sinoite (Si₂N₂O), O-on-N antisite defect, net magnetization 0 μB (q = -1), 1 μB (q = -2), metastable geometry for q = -1 by r²SCAN (remark: one charge is never the lowest (negative U); such barriers missed their lab check, and real ones can be far lower) -> classical capture barrier from the configuration-coordinate curves (electron capture at charge -1) 0.39 eV
α-Al₂O₃ (R-3c, rhombohedral), substitutional W on the Al site, M_tot = 1 μ_B at q = +2, M_tot = 2 μ_B at q = +1 by r²SCAN (remark: a lower state was found; from an extrapolated curve; such barriers missed their lab check, and real ones can be far lower) -> classical capture barrier from the configuration-coordinate curves (hole capture at charge +1) 0.44 eV
α-Ge, complex formed by substitutional N and substitutional B, M_tot = 2 μ_B at q = -2, M_tot = 1 μ_B at q = -3 by r²SCAN (remark: one charge is never the lowest (negative U); the spin is unsure; a lower electronic state was found; it has rearranged away from the named sites; the pair isn't bound at some charges; one charge would lose its carrier to a band; such barriers missed their lab check, and real ones can be far lower) -> classical capture barrier from the configuration-coordinate curves (electron capture at charge -2) 0.03 eV
monoclinic Ga₂O₃, substitutional Se on the O site, 3-fold Ga-coordinated O site, mean distance 1.91 Å, total magnetic moment 0 μB for q = +4 and 1 μB for q = +3, metastable configuration for q = +4 by r²SCAN (remark: it has rearranged away from the named sites; one charge is never the lowest (negative U); an unsure charge correction; the host also self-traps holes; such barriers missed their lab check, and real ones can be far lower) -> classical capture barrier from the configuration-coordinate curves (hole capture at charge +3) 0.41 eV
tetragonal GeO₂, substitutional Ta on the Ge site, M_tot = 0 μ_B at q = +1, M_tot = 1 μ_B at q = 0 by HSE (remark: such barriers missed their lab check, and real ones can be far lower) -> classical capture barrier from the configuration-coordinate curves (electron capture at charge +1) 0.13 eV, Marcus capture barrier (electron capture at charge +1) 0.13 eV
Ga1 In1 O4 Zn1 (P2/m, monoclinic), complex formed by the H interstitial and substitutional N on the O site, ordered cation arrangement, at the O site with 2 Ga and 2 Zn nearest neighbours, mean distance 2.03 Å, net magnetization 1 μB in charge state +1 and 0 μB in charge state 0, metastable structure in charge state +1 by HISS (remark: one charge is never the lowest (negative U); the pair isn't bound at some charges; the carrier changes its orbital on the way; from an extrapolated curve; such barriers missed their lab check, and real ones can be far lower) -> classical capture barrier from the configuration-coordinate curves (hole capture at charge 0) 0.05 eV
wurtzite ZnO (P6₃mc, hexagonal), substitutional Tc on the Zn site, M_tot = 2 μ_B at q = +3, M_tot = 1 μ_B at q = +2 by DD-r2SCAN (remark: the spin is unsure; from an extrapolated curve; such barriers missed their lab check, and real ones can be far lower) -> classical capture barrier from the configuration-coordinate curves (electron capture at charge +3) 0.13 eV
bixbyite In₂O₃, substitutional Ir on the In site, 6-fold O-coordinated In site, mean distance 2.18 Å, total magnetic moment 3 μB for q = +3 and 2 μB for q = +2 by DD-r2SCAN (remark: the host also self-traps holes; such barriers missed their lab check, and real ones can be far lower) -> classical capture barrier from the configuration-coordinate curves (hole capture at charge +2) 0.00 eV, Marcus capture barrier (hole capture at charge +2) 0.00 eV
ZB InP, substitutional Re on the In site, M_tot = 2 μ_B at q = +2, M_tot = 1 μ_B at q = +1 by HSE (remark: from an extrapolated curve; such barriers missed their lab check, and real ones can be far lower) -> classical capture barrier from the configuration-coordinate curves (electron capture at charge +2) 2.02 eV
Hf1 O4 Si1 (I4₁/amd, tetragonal), substitutional N on the O site, M_tot = 0 μ_B at q = +1, M_tot = 1 μ_B at q = 0 by r²SCAN (remark: one charge is never the lowest (negative U); the same atoms are lower as another defect; the spin is unsure; a lower electronic state was found; one vibration describes it poorly; from an extrapolated curve; such barriers missed their lab check, and real ones can be far lower) -> classical capture barrier from the configuration-coordinate curves (electron capture at charge +1) 0.13 eV
rutile SnO2 (P42/mnm), Hg on Sn's site, net spin 1 μB at charge -1 and 0 μB at charge -2 by HISS (remark: such barriers missed their lab check, and real ones can be far lower) -> classical capture barrier from the configuration-coordinate curves (electron capture at charge -1) 0.05 eV, Marcus capture barrier (electron capture at charge -1) 0.07 eV, Marcus capture barrier (hole capture at charge -2) 0.74 eV
Hf1 O4 Zr1 (Pc, monoclinic), complex formed by the H interstitial and substitutional Mg on the Hf site, net magnetization 1 μB (q = 0), 0 μB (q = -1), metastable geometry for q = -1 by r²SCAN (remark: one charge is never the lowest (negative U); such barriers missed their lab check, and real ones can be far lower) -> classical capture barrier from the configuration-coordinate curves (electron capture at charge 0) 1.72 eV
C (Fd-3m), interstitial C next to interstitial H, net spin 0 μB at charge +1 and 1 μB at charge 0 by r²SCAN (remark: such barriers missed their lab check, and real ones can be far lower) -> classical capture barrier from the configuration-coordinate curves (hole capture at charge 0) 0.64 eV, Marcus capture barrier (hole capture at charge 0) 0.52 eV
α-GaN, complex formed by the Be interstitial and substitutional Li on the Ga site, M_tot = 1 μ_B at q = +1, M_tot = 0 μ_B at q = 0 by HSE (remark: it has rearranged away from the named sites; the same atoms are lower as another defect; such barriers missed their lab check, and real ones can be far lower) -> classical capture barrier from the configuration-coordinate curves (electron capture at charge +1) 1.90 eV, classical capture barrier from the configuration-coordinate curves (hole capture at charge 0) 0.05 eV
monoclinic ZrO2 (P21/c), Ir on Zr's site, net spin 3 μB at charge +2 and 2 μB at charge +1 by r²SCAN (remark: the spin is unsure; the carrier changes its orbital on the way; the host also self-traps holes; such barriers missed their lab check, and real ones can be far lower) -> classical capture barrier from the configuration-coordinate curves (hole capture at charge +1) 0.00 eV, Marcus capture barrier (hole capture at charge +1) 0.00 eV
3C-SiC, substitutional Cu on the Si site, M_tot = 3 μ_B at q = 0, M_tot = 2 μ_B at q = -1 by HISS (remark: the spin is unsure; from an extrapolated curve; such barriers missed their lab check, and real ones can be far lower) -> classical capture barrier from the configuration-coordinate curves (electron capture at charge 0) 0.70 eV
C-type Y₂O₃, substitutional Zr on the Y site, 6-fold O-coordinated Y site, mean distance 2.28 Å, total magnetic moment 0 μB for q = +1 and 1 μB for q = 0, metastable configuration for q = +1 by HISS (remark: from an extrapolated curve; such barriers missed their lab check, and real ones can be far lower) -> classical capture barrier from the configuration-coordinate curves (electron capture at charge +1) 0.05 eV, Marcus capture barrier (electron capture at charge +1) 0.05 eV
α-quartz SiO₂ (P3₂21, trigonal), complex formed by the Na interstitial and substitutional Ge on the Si site, net magnetization 0 μB (q = +1), 1 μB (q = 0), metastable geometry for q = +1 by r²SCAN (remark: one charge is never the lowest (negative U); one vibration describes it poorly; such barriers missed their lab check, and real ones can be far lower) -> classical capture barrier from the configuration-coordinate curves (hole capture at charge 0) 0.87 eV
m-HfO₂, complex formed by the H interstitial and substitutional S on the O site, 3-fold Hf-coordinated O site, mean distance 2.08 Å, total magnetic moment 1 μB for q = 0 and 0 μB for q = -1 by HISS (remark: one charge is never the lowest (negative U); such barriers missed their lab check, and real ones can be far lower) -> classical capture barrier from the configuration-coordinate curves (electron capture at charge 0) 0.17 eV, Marcus capture barrier (electron capture at charge 0) 0.24 eV
A-La₂O₃, substitutional Cu on the La site, M_tot = 1 μ_B at q = +1, M_tot = 0 μ_B at q = 0 by HISS (remark: it has rearranged away from the named sites; the same atoms are lower as another defect; the host also self-traps holes; from an extrapolated curve; such barriers missed their lab check, and real ones can be far lower) -> classical capture barrier from the configuration-coordinate curves (hole capture at charge 0) 0.00 eV
rutile TiO₂ (P4₂/mnm, tetragonal), substitutional Ir on the Ti site, M_tot = 2 μ_B at q = +1, M_tot = 1 μ_B at q = 0 by HSE (remark: depends on the cell's size; the host also self-traps holes; such barriers missed their lab check, and real ones can be far lower) -> classical capture barrier from the configuration-coordinate curves (hole capture at charge 0) 0.25 eV, Marcus capture barrier (hole capture at charge 0) 0.24 eV
β-Si3N4 (P63/m), vacancy of N next to interstitial H, on the N site with 3 Si neighbours at a mean 1.74 Å, net spin 1 μB at charge -1 and 0 μB at charge -2, in a metastable form at charge -2 by HSE (remark: one charge is never the lowest (negative U); such barriers missed their lab check, and real ones can be far lower) -> classical capture barrier from the configuration-coordinate curves (electron capture at charge -1) 0.13 eV, Marcus capture barrier (electron capture at charge -1) 0.12 eV, Marcus capture barrier (hole capture at charge -2) 1.92 eV
tetragonal SrTiO₃, substitutional Co on the Ti site, net magnetization 1 μB (q = 0), 2 μB (q = -1), metastable geometry for q = -1 by r²SCAN (remark: the spin is unsure; a lower electronic state was found; the carrier changes its orbital on the way; depends on the cell's size; may include a distortion of the host itself; from an extrapolated curve; such barriers missed their lab check, and real ones can be far lower) -> classical capture barrier from the configuration-coordinate curves (electron capture at charge 0) 0.00 eV
cubic GaAs, substitutional Ag on the Ga site, M_tot = 1 μ_B at q = -1, M_tot = 0 μ_B at q = -2 by r²SCAN (remark: from an extrapolated curve; such barriers missed their lab check, and real ones can be far lower) -> classical capture barrier from the configuration-coordinate curves (hole capture at charge -2) 0.82 eV
wurtzite AlN, substitutional Ta on the Al site, M_tot = 2 μ_B at q = 0, M_tot = 3 μ_B at q = -1 by HISS (remark: the carrier changes its orbital on the way; from an extrapolated curve; such barriers missed their lab check, and real ones can be far lower) -> classical capture barrier from the configuration-coordinate curves (electron capture at charge 0) 0.01 eV
diamond cubic Si, complex formed by substitutional N and substitutional C, M_tot = 1 μ_B at q = 0, M_tot = 0 μ_B at q = -1 by HISS (remark: from an extrapolated curve; such barriers missed their lab check, and real ones can be far lower) -> classical capture barrier from the configuration-coordinate curves (hole capture at charge -1) 0.98 eV